LuMnAl$_2$ (Cmcm) by r2SCAN -> ΔE$_f$ -0.39 eV/atom